Calculated properties

crystal & symmetry & case & method & remark & result \\
\hline
clean (0001) surface of cobalt & - & W atom (in Cl4W; bonded to 4 Cl, and to 5 Co of the surface) of reacted WCl6 (split into Cl4W (on Co) and 2 × Cl (on Co)), coverage 1.19 per nm² & r²SCAN ΔSCF on r²SCAN+rVV10 geometries & its lab check passed, but had no case like this; its calibration, in a metal, may not carry over; other products may be lower; about the mean of a spin-split line; less sure for a transition metal in a compound & W 4f7/2 binding energy (referenced to the Fermi level, calibrated to one measured line) 31.83 eV \\
bare θ-TaN(0001), ending in Ta & - & surface Ta atom (bonded to H and 3 N, and to N and C of the adsorbate; level with the adsorbate-free surface's top heavy atom; one of 2 alike) beside reacted SiMe2(NMe2)2 (split into C4H12NSi (on Ta) and C2H6N (on Ta)), coverage 1.12 per nm² & RPBE ΔSCF on r²SCAN+rVV10 geometries & its lab check passed, but had no case like this; the surface is metastable, as it has a lower form; other products may be lower & Ta 4f7/2 core-level shift with respect to the substrate line -0.50 eV \\
the reaction Si2H6* + Cl* → SiH3SiH2* + HCl* on Ru(0001) precovered with 5.9 Cl per nm² & - & 1.02 nm² cell & harmonic transition-state theory on rev-vdW-DF2 & this method missed its lab check on clean surfaces' barriers; an adsorbate has partly split; it may split as it lands; the barrier may be too high, as the path starts above the reactants' lowest state; a lower path, on which other bonds change too, may exist; the barrier may be too low, as DFT didn't follow the whole path & log10 of the site-normalized forward rate constant in s⁻¹ at unit coverages, 200 °C -6.6; log10 of the site-normalized forward rate constant in s⁻¹ at unit coverages, 300 °C -3.1; log10 of the site-normalized forward rate constant in s⁻¹ at unit coverages, 400 °C -0.7 \\
N$_2$H$_4$* → NH$_2$NH* + H* on Ir(211) at a MeCp precoverage of 1.6 nm⁻² & - & 1.82 nm² cell & r²SCAN+rVV10//rev-vdW-DF2 & the same calculation in rev-vdW-DF2 missed its lab check on clean surfaces' barriers; any barrier to entering the layer is left out & apparent activation energy relative to the gas-phase reactant -1.31 eV \\
β-Si3N4(0001) with 6.0 NH2 and 6.0 NH per nm² & - & reaction Hf-N-H* + TiCl4 → Hf-N-TiCl3* + HCl (next cycle's ligand exchange; following N-H* + HfCl4 → N-HfCl3* + HCl and then N-HfCl3* + NH3 → N-HfCl2(NH2)* + HCl and then N-HfCl2(NH2)* + NH3 → N-HfCl(NH2)2* + HCl and then N-HfCl(NH2)2* + NH3 → N-Hf(NH2)3* + HCl; the grafted Hf is bonded to one N and two NH2 of the surface), 1.50 nm² cell & r²SCAN+rVV10 & the saddle covers only a later part of the step; the saddle may be that of another motion & zero-point correction to the activation barrier, from the start of the path -0.16 eV; change in the transition-state energy on including ZPE, versus separated reactants -0.12 eV \\
MgZnO2 (Pmc21) with Mo on 6.25% of the Mg sites (1.3×10²¹ cm⁻³) & - & ordered alloy, periodic array of neutral dopants, at the undoped r2SCAN lattice, site symmetry 1, no spin-orbit coupling & LAK on r²SCAN geometries & not checked against measurements; another form is close in energy, and other methods may prefer it & centre energy of the second-lowest majority-spin Mo d band in the conduction band relative to E$_v$ 4.50 eV; lowest energy of the second-lowest majority-spin Mo d-like level lying in the conduction band, measured from the valence-band maximum 4.14 eV; second-lowest majority-spin Mo d CB-level top, E − E$_{VBM}$ 5.14 eV; molybdenum (Mo) d level filling, second-lowest majority-spin level in the conduction band 0.0 %; share on Mo of the second-lowest majority-spin Mo d level in the conduction band 60 % \\
gaseous Hf(allyl)(NMe2)3 & - & name: (allyl)tris(dimethylamido)hafnium & binary-encounter-Bethe (BEB) theory on G0W0 levels//ωB97X-D3(BJ) & not checked against measurements & electron-impact ionisation rate coefficient for Maxwellian electrons at kT = 2 eV 2e-15 m³/s; electron-impact ionisation rate coefficient for Maxwellian electrons at kT = 3 eV 1.2e-14 m³/s; electron-impact ionisation rate coefficient for Maxwellian electrons at kT = 5 eV 6.5e-14 m³/s; electron-impact ionisation rate coefficient for Maxwellian electrons at kT = 10 eV 3e-13 m³/s \\
amorphous InGaO_x (In/Ga = 1/1) & - & In atom (bonded to 6 O at 2.10 to 2.45 Å), defect-free, quenched sample 5 & r2SCAN meta-GGA & such values missed their lab check, which had only other elements; a learned potential made the glass; the sign means little, as η is near 1 & indium-115 quadrupolar coupling C_Q -201 MHz; asymmetry parameter η of the electric field gradient tensor 0.97 \\
parallel heterobilayer of MgCl$_2$ on ZrS$_2$ with AbC AbC stacking & - & sites lettered from the bottom, anions in capitals, strained to a common lattice & rev-vdW-DF2 & not checked against measurements & valence band maximum with respect to the top-surface vacuum level -6.479 eV; conduction band edge E$_c$ relative to the vacuum level on the upper side -5.397 eV \\
rhombohedral barium titanium oxide & - & zinc incorporated on the titanium sublattice & r²SCAN with HSE06 band edges & the host's gap is unsure; the carriers probably lie mostly on the host's atoms & ε(-2/0) − E$_v$ 0.70 eV; E$_c$ − ε(-2/0) 3.26 eV \\
bare (001) surface of monoclinic HfO$_2$ & - & F atom (in ClF; bonded to Cl) of reacted ClF3 (split into ClF (on O) and 2 × F (on Hf)), coverage 0.95 per nm² & PBEsol ΔSCF on r²SCAN+rVV10 geometries & not checked against measurements; the surface is metastable, as it has a lower form; other products may be lower; less sure, as electrons probably drifted into a level that the hole pulls down & E$_B$(F 1s) minus mean E$_B$ of the 3 F bonded to Cl in gaseous ClF$_3$ -3.24 eV \\
splitting of surface-bound CH$_3$CHC into surface-bound CH$_2$CHC and one hydrogen adatom on the silicon/titanium-terminated (131) face of C54 TiSi$_2$ (a-axis shortest, c-axis longest) & - & - & harmonic transition-state theory on RPBE//rev-vdW-DF2 & - & base-10 logarithm of the forward reaction rate constant in s⁻¹ at 200 °C 8.4; base-10 logarithm of the forward reaction rate constant in s⁻¹ at 300 °C 9.2; base-10 logarithm of the forward reaction rate constant in s⁻¹ at 400 °C 9.7; log10(k$_{rev}$/s⁻¹) at 300 °C, per site at unit coverages 10.7 \\
surface step AlH(CH$_3$)$_2$* → AlH(CH$_3$)* + CH$_3$* on Al-terminated θ-CuAl$_2$(001) with a preadsorbed dmap coverage of 2.2 nm⁻² & - & 1.83 nm² cell, dmap: 1-dimethylamino-2-propoxide & harmonic transition-state theory on RPBE//rev-vdW-DF2 & the surface itself rearranges; the layer rearranges into a higher form than its reference, and a lower one may exist & log10(k$_{rev}$/s⁻¹) at 300 °C, per site at unit coverages 1.9; decadic logarithm of the reactive sticking coefficient at 300 °C in the absence of blocking by the layer -14.1 \\
low quartz (silicon dioxide) & - & complex of sulfur incorporated on the oxygen sublattice and an oxygen-site vacancy, charge -1, spin 1/2, about C1 symmetry, nucleus: Si with 3 O at 1.62 to 1.63 Å and 1 S at 2.07 Å, 3.59 Å from the atom with the most spin & r²SCAN on HSE06 geometries & a lower, rearranged state exists; the isotropic part lacks core polarization & A$_{iso}$(²⁹Si) -26.0 MHz; b(²⁹Si) (A∥ = a + 2b) -1.55 MHz \\
gallium(III) nitride & - & complex of calcium incorporated on the gallium sublattice and silicon incorporated on the gallium sublattice, charge +1, spin 1/2, about C1 symmetry, nucleus: Ga with 4 N at 1.94 to 1.95 Å, 3.38 Å from the atom with the most spin & DD-PBE0 on HSE06 geometries & - & nuclear quadrupole coupling constant (NQCC) of gallium-69 -3.64 MHz; spin density integrated over the atom's Voronoi cell -0.002 electrons \\
Ni2Si & Pnma & Co2Si-type structure, axes b < a < c, in shear on (010) along [001], other stresses relaxed & DFT (PBEsol) & - & Cauchy shear stress at 1.4% shear strain 0.89 GPa; Cauchy shear stress at 3.5% shear strain 2.21 GPa; Cauchy shear stress at 7% shear strain 4.10 GPa; Cauchy shear stress at 10.5% shear strain 5.35 GPa; Cauchy shear stress at 14% shear strain 5.82 GPa; Cauchy shear stress at 17.5% shear strain 6.10 GPa \\
reaction AlH(N(CH3)2)2* → Al(N(CH3)2)2* + H* on Al-terminated NiAl(100) & - & - & harmonic transition-state theory on RPBE//rev-vdW-DF2 & - & base-10 logarithm of the forward reaction rate constant in s⁻¹ at 200 °C 8.3; base-10 logarithm of the forward reaction rate constant in s⁻¹ at 300 °C 9.2; base-10 logarithm of the forward reaction rate constant in s⁻¹ at 400 °C 9.8; log10(k$_{rev}$/s⁻¹) at 300 °C, per site at unit coverages 8.6; log10 γ at 300 °C, γ = reaction probability per gas-surface collision 0.0 \\
H-terminated Si(110) (one H per surface Si atom) & - & etch step Cl2(g) → Cl (held as an anion, near the surface but with no covalent bond to it) + Cl (on the site's neighbour Si), with the surface's Si-Si parted, and Si-H formed (the first reaction of Cl2 near the Si-Si chain bond of (*Si)(*SiH)2SiH), 1.25 nm² cell & HSE06-D3(BJ)//r²SCAN+rVV10 with a CCSD(T) cluster correction & not checked against measurements & energy change on adsorption of the intact reactant (negative if bound) -0.12 eV \\
Be-doped rock-salt MgO (12 Be replacing Mg in 16 formula units) & - & lowest arrangement found, stress-free, space group C2/m & r²SCAN+rVV10 & not checked against measurements; the rock-salt cell is probably only metastable; the structure is a saddle, not a minimum & fractional contribution of oxygen to the valence band edge 0.96; O weight at the conduction band minimum (CBM) 0.49; Be weight at the conduction band minimum (CBM) 0.39; Mg weight at the conduction band minimum (CBM) 0.12 \\
MoO$_2$Cl$_2$* dissociation to MoO$_2$Cl* + Cl* on NH/Mo(321) with 12.6 NH species/nm² & - & 1.11 nm² cell & harmonic transition-state theory on rev-vdW-DF2 & this method missed its lab check on clean surfaces' barriers; the saddle has no imaginary mode on a rigid slab; may be too fast, as any rise to the separated fragments isn't counted & decadic logarithm of the reactive sticking coefficient at 300 °C in the absence of blocking by the layer 0.0 \\
ZnF2(110) & - & reaction Zn* + F* + iPrOH(g) → Zn(OiPr)* + HF(g) at a top Zn atom (originally bonded to 5 F), 1.65 nm² cell & RPBE//r²SCAN+rVV10 & not checked against measurements & reaction energy ΔE for taking up the ligand 0.49 eV \\
ferroelectric lithium tantalate & - & silver incorporated on the tantalum sublattice & DD-RSH-CAM & a further charge may be stable; the carriers may be the host's own; a charge may not be stable & upper limit of the stable charge-state range 4 e \\
[La(C$_2$O$_4$)$_2$(H$_2$O)$_4$]- (solvent: water) & - & dodecahedral, singlet, ligand bound by 4 carboxyl O; ligand, in any protonation state: oxalate & ωB97M-V/SMD//B3LYP-D4 with no outer waters & - & E(HOMO) -9.499 eV; LUMO energy level (E$_{LUMO}$, potentially a diffuse state) 0.472 eV; implicit solvation energy -654.1 kJ mol⁻¹; dipole moment μ about the centre of mass 37.61 D \\
amorphous InZnO_x (In/Zn = 1/2) & - & In atom (bonded to 5 O; 3.18 Å from the defect) at an O vacancy holding two H (charge +2; as one H on metal and a hydroxyl; the missing O was bonded to 2 In and 1 Zn; nearest metals Zn at 1.9 Å, In at 2.0 Å, In at 2.0 Å, In at 3.2 Å and Zn at 3.9 Å) & HSE06 on r²SCAN geometries & such values missed their lab check, which had only other elements; a learned potential made the glass & indium-115 quadrupolar coupling C_Q -200 MHz \\
alpha-aluminium oxide & - & complex of carbon incorporated on the aluminum sublattice and an oxygen-site vacancy, net spin 0 μB at charge +3 and 1 μB at charge +2, in a metastable form at charge +3 & HSE06 hybrid DFT & one charge is never the lowest (negative U) & ε(+2/+3) − E$_v$ 3.33 eV; E$_c$ − ε(+2/+3) 4.78 eV \\
gaseous AsFCl & - & name: chlorofluoroarsenic & binary-encounter-Bethe (BEB) theory on Hartree-Fock orbitals with an ωB97M-V threshold & this method missed its lab check & peak electron-impact total ionization cross section (TICS) 7.23 Å² \\
self-trapped holes (a peroxide at charge +2) in amorphous InGaZnO4 (cooled at 270 K/ps) & - & Fermi level at the conduction band minimum, against the perfect film & HSE06 (relaxed in HSE06) & a learned potential made the glass; not checked against measurements, and a related check on crystals missed & site-to-site scatter (1σ) in formation energy at the VBM, charge +2 0.38 eV \\
H transfer to the surface (SiH$_3$Cl* → SiH$_2$Cl* + H*) on the Si-terminated TaSi$_2$(10$\bar{1}$2) slab with a preadsorbed Cl layer of 9.2 atoms nm⁻² & - & 1.53 nm² cell & rev-vdW-DF2 & the layer has a lower arrangement that the search missed; the barrier may be too high, as the path starts above the reactants' lowest state; the surface itself rearranges; counts from the reactant's rearranged layer; the top may be too high, as its layer is in a higher form than the reactant's; may include a further rebuilding of the surface; the layer is metastable & Si-H bond length in the transition state (breaking bond) 1.86 Å; magnitude of the TS imaginary frequency with the slab atoms held fixed 557 cm⁻¹; Q$_{ads}$^TS (Bader, net) -0.27 e; zero-point vibrational energy correction to the forward reaction barrier -0.05 eV \\
gallium(III) phosphide & - & complex of magnesium incorporated on the gallium sublattice and magnesium incorporated on the gallium sublattice, charge -1, spin 1/2, about C2v symmetry, nucleus: Ga with 4 P at 2.33 to 2.37 Å, 4.47 Å from the atom with the most spin, mean of 4 alike & HSE06 hybrid DFT & probably depends on the cell's size; the isotropic part lacks core polarization & isotropic hyperfine parameter a(⁶⁹Ga) -19.6 MHz; dipolar hyperfine coupling T(⁶⁹Ga) (A∥ = A$_{iso}$ + 2T) -0.56 MHz \\
rearranged bare monoclinic ZrO$_2$(001) after replacement of 0.9 O/nm² with 2 F each & - & 1.07 nm² cell & HSE06//r²SCAN+rVV10 & a rebuilt layer, which a real surface needn't reach & change in vacuum level on surface modification, aligned to the potential in the slab interior -0.09 eV \\
gas-phase formation of Rh(CH3S)Cl2 and HCl from RhCl3 and CH3SH by protonolysis & - & - & PBE0-D3(BJ)//ωB97X-D3(BJ) & the same calculation in ωB97M-V missed its lab check on activation energies; a ground state's spin is unsure & ΔH‡ (298 K, triplet path, vs. separated reactants) -84.4 kJ mol⁻¹ \\
Si2CN4 & Aea2 & W on C's site & HSE06 hybrid DFT & - & nearest-neighbour W–N distance, charge state -4 1.79 Å; Δr(W) from the lattice site, q = -4 1.56 Å \\